Calculated properties

Formula, Space group, Case, Functional, Remark, Result
Ni(dmap) adsorbed on Ni/Si-terminated NiSi(111) precovered with 13.0 Si per nm², -, "1.54 nm² cell, dmap: 1-dimethylamino-2-propoxide", rev-vdW-DF2, this method missed its lab check on clean surfaces; the surface itself rearranges; the search may have missed a lower arrangement of the layer, "E_form (ref. Ni(s), CH4(g), H2O(g), NH3(g), H2(g)) 1.73 eV"
"initially bare rutile SnO2(110), after replacing 7.0 O per nm² by 2 F each", -, "removal of one surface atom as SnF4(g), 1.29 nm² cell", rev-vdW-DF2//r²SCAN+rVV10, "not checked against measurements; a rebuilt layer, which a real surface needn't reach; an upper bound; sensitive to the slab's thickness", "minimum removal energy over the sites sampled, any ligands coming from the surface 1.74 eV"
HCHO adsorbed on Mo(110) with an I precoverage of 6.2 nm⁻², -, slab area 1.12 × 10⁻¹⁴ cm² per cell, rev-vdW-DF2, -, "d_min(C–Mo), adsorbate C to surface Mo 2.18 Å; d_min(O–Mo), adsorbate O to surface Mo 2.13 Å; carbon–hydrogen bond length in the adsorbate 1.10 Å; carbon–oxygen bond length in the adsorbate 1.43 Å"
amorphous In-Zn-O with In:Zn = 1:5, -, "Zn atom (bonded to 4 O; 2.72 Å from the defect) at interstitial H (charge +1; as a hydroxyl; nearest metals Zn at 2.3 Å, Zn at 2.3 Å, Zn at 2.6 Å, Zn at 2.6 Å and Zn at 2.7 Å)", LAK on r²SCAN geometries, such values missed their lab check; a learned potential made the glass, ⁶⁷Zn quadrupolar coupling constant C_Q 19.3 MHz
ordered Hf0.5Zr0.5O2, #7, "lanthanum-nitrogen pair (La_Zr–N_O), polar orthorhombic phase, Hf and Zr in alternate (001) planes, charge +1, spin 1/2, on the O site with 2 Hf and 2 Zr at a mean 2.19 Å, about C1 symmetry, nucleus: La with 7 O at 2.26 to 2.73 Å and 1 N at 2.67 Å, part of the defect, 2.67 Å from the atom with the most spin", HSE06, -, Voronoi spin population of the atom 0.003 electrons; d-orbital spin population in the atom's PAW sphere 0.001 electrons; f-orbital spin population in the atom's PAW sphere 0.001 electrons
"SiH(NMe2)3 adsorbed on hydroxylated monoclinic HfO2(001), with 7.6 bridging OH per nm²", -, "non-dissociative adsorption, θ = 0.95 nm⁻²", r²SCAN+rVV10, -, "d_min(H_ads-Hf_surf) 2.31 Å; shortest O-H···N hydrogen bond length, from surface H to acceptor N 1.83 Å; maximum change in Si–N bond length upon adsorption 0.031 Å; maximum change in C–N bond length upon adsorption 0.023 Å; maximum change in Si–H bond length upon adsorption 0.015 Å"
polar orthorhombic (Pca21) ZrO2, -, "clamped to the polar phase's (101) plane at -1% biaxial strain, in its own lowest orientation", r²SCAN+rVV10, not checked against measurements, minimum pseudocubic lattice parameter 5.010 Å; intermediate pseudocubic lattice parameter 5.079 Å; longest pseudocubic lattice parameter 5.269 Å
zinc oxide ZnO, -, "gallium-lithium pair (Ga_Zn–Li_Zn), minimum-energy configuration at every charge state", HSE06, not checked against measurements, "formation energy change ΔE_form of the defect in charge state 0 for a -1.5% hydrostatic change in cell volume -56 meV; formation energy change ΔE_form of the defect in charge state 0 for a +1.5% hydrostatic change in cell volume 46 meV; E_form(ε_biax = -2%) − E_form(ε_biax = 0), (001) plane, q = 0 -82 meV; E_form(ε_biax = +2%) − E_form(ε_biax = 0), (001) plane, q = 0 63 meV; change in defect formation energy at -1% strain under uniaxial stress along [100] for charge state 0, most favorable orientation -11 meV; change in defect formation energy at +1% strain under uniaxial stress along [100] for charge state 0, most favorable orientation 10 meV"
gaseous InH3(py), -, name: trihydrido(pyridine)indium, G0W0@ωB97X-D3(BJ)//ωB97X-D3(BJ), not checked against measurements, "ionization energy of occupied level 2, counted from the highest, degenerate levels grouped 10.5 eV; ionization energy of occupied level 3, counted from the highest, degenerate levels grouped 11.1 eV; ionization energy of occupied level 4, counted from the highest, degenerate levels grouped 11.4 eV; ionization energy of occupied level 5, counted from the highest, degenerate levels grouped 13.5 eV; ionization energy of occupied level 6, counted from the highest, degenerate levels grouped 13.9 eV; ionization energy of occupied level 7, counted from the highest, degenerate levels grouped 14.7 eV"
"amorphous mixed oxide of indium, gallium and zinc in the atomic proportions 1:3:2", -, hydroxyl's O at interstitial H (charge +1), r²SCAN with half a core hole, such values missed their lab check; a learned potential made the glass; some sites include a lasting rearrangement of the glass, "edge-onset shift of the O K-edge X-ray absorption, same atom with versus without the defect, mean over 4 sites bonded to 1 In, 1 Ga and 1 Zn 1.86 eV; mean change in the oxygen K-edge X-ray absorption onset energy of the same atom on introducing the defect (3 sites coordinated to 1 In and 1 Zn) 2.02 eV; mean change in the oxygen K-edge X-ray absorption onset energy of the same atom on introducing the defect (5 sites coordinated to 1 In and 2 Zn) 2.12 eV; change in centroid energy of an atom's O K-edge absorption on introducing the defect, average of 35 sites 1.30 eV; defect-induced shift of the O K-edge XAS centroid for the same atom (lowest of 35 sites) 0.70 eV; defect-induced shift of the O K-edge XAS centroid for the same atom (highest of 35 sites) 1.96 eV"
"Hf(NEtMe)4 adsorbed on bare Si0.5Ge0.5(100), with buckled dimers (p(2×2))", -, "non-dissociative adsorption, θ = 0.41 nm⁻²", r²SCAN+rVV10, one random arrangement of the alloy, "Bader charge on the adsorbate (net, positive for electron loss) -0.27 e; vacuum level shift upon adsorption -0.94 eV"
amorphous InGaZnO4 of low density (4.75 g/cm³), -, "In atom (bonded to 5 O; 3.65 Å from the defect) at an O vacancy with one H 3.0 Å away (charge -1; as H on metal; the missing O was bonded to 2 In and 1 Zn; the metals nearest to the vacant site are In at 1.4 Å, In at 2.4 Å, Zn at 2.6 Å, Ga at 3.1 Å and In at 3.7 Å)", r2SCAN, "such values missed their lab check, which had only other elements; a learned potential made the glass; metals trap two of the electrons, and in HSE06 such forms are almost never as stable as charge +1", indium-115 quadrupolar coupling C_Q 342 MHz; quadrupolar asymmetry parameter ηQ 0.24